Formula; Space group; Case; Theory; Magnetization M [μB/atom]
TiCo2Al2; -; (100) film, about 11 Å thick, with Ru for the outermost Al; GGA-PBEsol; 0.24
hexagonal Nb2Cu3Al(10-10); P6_3/mmc, no. 194; 12.8 Å film; r2SCAN+D3(BJ); 0.17
TbPd2Sn; -; (110) thin film, about 10 Å thick, with Pb for the outermost Sn; GGA-PBEsol; 1.50
tetragonal ZrCoPt2; I4/mmm, no. 139; -; AM05; 0.35